Simulation summary

formula; symmetry; method; result
Rb2Zr2O5; C2/m; DFT (r2SCAN); conduction-band effective mass 0.51 m0
B₂F₂O₃Sn; P31m; DFT-PBE; average volume per atom 11.2 Å3/atom